First-principles data

At the rev-vdW-DF2 level, SiCl4 adsorbed on a silicon-terminated NiSi2(111) slab precovered with 15.6 nickel atoms per nm² (1.15 nm² cell) (remark: this method missed its lab check on clean surfaces; it binds differently on the clean surface) shows an E_ads − E_ads(clean surface), positive if weaker of -0.46 eV. At the r2SCAN+rVV10//rev-vdW-DF2 level, HCOOH adsorbed on the (111) face of rhodium after preadsorption of 1.9 C5H4CH3 groups per nm² (1.57 nm² cell) (remark: the same calculation in rev-vdW-DF2 missed its lab check on clean surfaces; an adsorbed state may be short-lived; the slab's lower magnetic state isn't used; the clean surface's cell may differ in width) shows an E_ads − E_ads(clean surface), positive if weaker of 0.14 eV. According to RPBE//rev-vdW-DF2, AlH3(N(CH3)3) adsorbed on Ru(0001) precovered with 2.5 acac per nm² (1.59 nm² cell, acac: acetylacetonate) (remark: the same calculation in rev-vdW-DF2 missed its lab check on clean surfaces; it may split as it lands; the clean surface's cell may differ in width) has an E_ads − E_ads(clean surface), positive if weaker of 1.43 eV. According to r2SCAN+rVV10//rev-vdW-DF2, NbF5 adsorbed on Si-terminated NbSi2(10-12) precovered with 13.7 F per nm² (1.53 nm² cell) (remark: the same calculation in rev-vdW-DF2 missed its lab check on clean surfaces; the surface itself rearranges; an adsorbed state may be short-lived; it may split as it lands; a ligand has nearly left the adsorbed molecule; may include a further rebuilding of the surface; it binds differently on the clean surface) has an E_ads − E_ads(clean surface), positive if weaker of 0.42 eV. At the r2SCAN+rVV10//rev-vdW-DF2 level, SiH3SiHSiH3 adsorbed on a silicon-terminated TaSi2(10-12) slab precovered with 7.9 bromine atoms per nm² (1.53 nm² cell) (remark: the same calculation in rev-vdW-DF2 missed its lab check on clean surfaces; the surface itself rearranges; an adsorbed state may be short-lived; an adsorbate has partly split; the layer has a lower arrangement that the search missed; may include a further rebuilding of the surface) shows an E_ads − E_ads(clean surface), positive if weaker of 2.10 eV. According to r2SCAN+rVV10//rev-vdW-DF2, N2O adsorbed on Ir(111) precovered with 1.9 (MeCp) per nm² (1.61 nm² cell) (remark: the same calculation in rev-vdW-DF2 missed its lab check on clean surfaces; the clean surface's cell may differ in width) has an E_ads − E_ads(clean surface), positive if weaker of -0.30 eV. At the r2SCAN+rVV10//rev-vdW-DF2 level, SiH2Cl adsorbed on Si-terminated CoSi2(111) precovered with 2.7 Me-amd per nm² (1.49 nm² cell, Me-amd: N,N'-dimethylacetamidinate) (remark: the same calculation in rev-vdW-DF2 missed its lab check on clean surfaces; the layer has a lower arrangement that the search missed; the clean surface's cell may differ in width) shows an E_ads − E_ads(clean surface), positive if weaker of -0.34 eV. At the RPBE//rev-vdW-DF2 level, AlH(CH3)2 adsorbed on Al/Ni-terminated NiAl(110) precovered with 3.0 (EtCp) per nm² (1.64 nm² cell) (remark: the same calculation in rev-vdW-DF2 missed its lab check on clean surfaces; the clean surface's cell may differ in width) shows an E_ads − E_ads(clean surface), positive if weaker of 0.63 eV. According to RPBE//rev-vdW-DF2, Al(CH3)3 adsorbed on Al-terminated RuAl(100) precovered with 2.5 (EtCp) per nm² (1.61 nm² cell) (remark: the same calculation in rev-vdW-DF2 missed its lab check on clean surfaces; the clean surface's cell may differ in width; it binds differently on the clean surface) has an E_ads − E_ads(clean surface), positive if weaker of 0.86 eV. According to rev-vdW-DF2, SiHI2 adsorbed on an IrSi(011) slab (axes b < a < c), Si-terminated and precovered with 5.1 F per nm² (1.57 nm² cell) (remark: this method missed its lab check on clean surfaces; an adsorbed state may be short-lived) has an E_ads − E_ads(clean surface), positive if weaker of 0.09 eV. At the r2SCAN+rVV10//rev-vdW-DF2 level, Mo(cyclo[C(CH2)CHCHCHCHCH])(PhMe) adsorbed on Mo(110) precovered with 9.1 O per nm² (1.75 nm² cell) (remark: the same calculation in rev-vdW-DF2 missed its lab check on clean surfaces; an adsorbate's ring lies on the surface, and has nearly left its metal; it binds differently on the clean surface) shows an E_ads − E_ads(clean surface), positive if weaker of 2.49 eV. According to rev-vdW-DF2, MoO2Cl2 adsorbed on Si-terminated tetragonal MoSi2(112) precovered with 4.0 N(CH3)2 per nm² (1.24 nm² cell) (remark: this method missed its lab check on clean surfaces; the surface itself rearranges; it may split as it lands; an adsorbed state may be short-lived) has an E_ads − E_ads(clean surface), positive if weaker of 0.31 eV. According to RPBE//rev-vdW-DF2, SiHCl3 adsorbed on Ni/Si-terminated NiSi(111) precovered with 1.9 dmap per nm² (1.54 nm² cell, dmap: 1-dimethylamino-2-propoxide) (remark: the same calculation in rev-vdW-DF2 missed its lab check on clean surfaces; the layer has a lower arrangement that the search missed; the clean surface's cell may differ in width) has an E_ads − E_ads(clean surface), positive if weaker of 0.07 eV. At the RPBE//rev-vdW-DF2 level, SiH2I2 on CO-covered, Si-terminated Mo3Si(110) (CO coverage 3.0 nm⁻²) (1.35 nm² cell) (remark: the same calculation in rev-vdW-DF2 missed its lab check on clean surfaces; it may split as it lands; an adsorbed state may be short-lived) shows an E_ads − E_ads(clean surface), positive if weaker of 0.12 eV. According to r2SCAN+rVV10//rev-vdW-DF2, SiH2I2 adsorbed on Si-terminated MnP-type RhSi(011) (axes b < a < c) precovered with 8.8 Cl per nm² (1.58 nm² cell) (remark: the same calculation in rev-vdW-DF2 missed its lab check on clean surfaces; an adsorbed state may be short-lived; it may split as it lands; it binds differently on the clean surface) has an E_ads − E_ads(clean surface), positive if weaker of 0.07 eV.